Computed values

formula  system  functional  remark  result
surface reaction IrO(CH2CHCH2)_ads → Ir(CH2CHCH2)_ads + O_ads on single-crystal Ir(100)  -  RPBE//rev-vdW-DF2  -  activation barrier from the adsorbed reactant 0.61 eV
reaction CH3OH* → CH3* + OH* on Ru(10-15) precovered with 1.2 dmbd per nm²  1.69 nm² cell, dmbd: 2,3-dimethylbutadiene  RPBE//rev-vdW-DF2  -  activation barrier from the adsorbed reactant 1.46 eV; reverse activation barrier from the separately adsorbed products 2.85 eV; energy of the transition state relative to the gas-phase reactant 1.16 eV
reaction MoO2(acac)2* → MoO2(acac)* + acac* on Mo(321) precovered with 9.0 NH per nm²  1.67 nm² cell, acac: acetylacetonate  RPBE//rev-vdW-DF2  the layer rearranges into a higher form than its reference, and a lower one may exist; the barrier may be far too high, as the path may not begin at the reactant's lowest pose; the surface itself rearranges; the search may have missed a lower arrangement of the layer; only an estimate, as no saddle converged  activation barrier from the adsorbed reactant 1.50 eV
surface reaction CHCHCCHCHCHCO_ads → CHCHCCHCHCHC_ads + O_ads on single-crystal Rh(100)  -  optB88-vdW//rev-vdW-DF2  the same calculation in rev-vdW-DF2 missed its lab check  activation barrier from the adsorbed reactant 1.47 eV
the reaction CHCN* → CH* + CN* on Al/Ru-terminated RuAl(110)  -  r²SCAN+rVV10//rev-vdW-DF2  the same calculation in rev-vdW-DF2 missed its lab check; the slab's lower magnetic state isn't used  activation barrier from the adsorbed reactant 0.45 eV
elementary step Al(CH3)2Cl* + * → Al(CH3)2* + Cl* on NiAl(100) with Al termination  -  r²SCAN+rVV10//rev-vdW-DF2  the same calculation in rev-vdW-DF2 missed its lab check; it probably has a faster way to split  activation barrier from the adsorbed reactant 0.19 eV; energy of the transition state relative to the gas-phase reactant -1.96 eV
reaction Hf(CH3)Cp2* → HfCp2* + CH3* on Hf/N-terminated HfN(100)  -  optB88-vdW//rev-vdW-DF2  the same calculation in rev-vdW-DF2 missed its lab check; the saddle has no imaginary mode on a rigid slab  activation barrier from the adsorbed reactant 0.42 eV
MoOBr* dissociation to MoBr* + O* over the hexagonal MoSi2(10-11) surface with Si termination  -  rev-vdW-DF2  this method missed its lab check  activation barrier from the adsorbed reactant 0.42 eV
elementary step MoF* → Mo* + F* on the Si-terminated Mo3Si(110) surface bearing 14.8 pre-adsorbed Si per nm²  supercell area of 1.35 nm²  rev-vdW-DF2  this method missed its lab check on clean surfaces' barriers; the surface itself rearranges; the layer has a lower arrangement that the search missed; the barrier may be too high, as the path starts above the reactants' lowest state; the saddle has no imaginary mode on a rigid slab; a lower path, on which other bonds change too, may exist  activation barrier from the adsorbed reactant 0.88 eV
the reaction cyclo[CH2CH2CHCHCH]* → CpH* + H* on Al/Cu-terminated η2-CuAl(001) (axes b < c < a)  -  optB88-vdW//rev-vdW-DF2  the same calculation in rev-vdW-DF2 missed its lab check  activation barrier from the adsorbed reactant 1.17 eV
reaction Al(acac)I* → Al(acac)* + I* on Al/Cu-terminated θ-CuAl2(101)  acac: acetylacetonate  optB88-vdW//rev-vdW-DF2  the same calculation in rev-vdW-DF2 missed its lab check  activation barrier from the adsorbed reactant 0.54 eV
CH3CH2CH2C* → CH3CH2CHC* + H* on the Ni/Si-terminated NiSi(010) surface (lattice parameters b < a < c)  -  optB88-vdW//rev-vdW-DF2  the same calculation in rev-vdW-DF2 missed its lab check  activation barrier from the adsorbed reactant 0.66 eV
elementary step Ta(CH3OH)(CH3O)2(NH2)(ad) → Ta(CH3O)2(NH2)(ad) + CH3OH(ad) on ε-TaN(10-11) terminated by N atoms  -  rev-vdW-DF2  this method missed its lab check  activation barrier from the adsorbed reactant 0.36 eV
elementary step Co(CO)3(NO)* ⟶ Co(CO)2(NO)* + CO* on CoSi2(111) (Si termination) precovered with 3.6 CO/nm²  supercell area of 1.12 nm²  RPBE//rev-vdW-DF2  the reactant is unbound in this method, so this means little  activation barrier from the adsorbed reactant 0.45 eV
SiH3CH3* → SiH2CH3* + H* on Si-terminated C54-TiSi2(111) with 8.8 Br/nm² preadsorbed  supercell area of 1.36 nm²  optB88-vdW//rev-vdW-DF2  the same calculation in rev-vdW-DF2 missed its lab check on clean surfaces' barriers; the surface itself rearranges; an adsorbed state may be short-lived; the layer has a lower arrangement that the search missed; the search may have missed a lower arrangement of the layer; may include a further rebuilding of the surface; the layer is metastable  activation barrier from the adsorbed reactant 1.07 eV
reaction H2* → 2 H* on Si-terminated IrSi(011) (axes b < a < c) precovered with 15.3 Si per nm²  supercell area of 1.57 nm²  RPBE//rev-vdW-DF2  a stray imaginary mode, so a lower structure may lie near; the layer is metastable  activation barrier from the adsorbed reactant 0.66 eV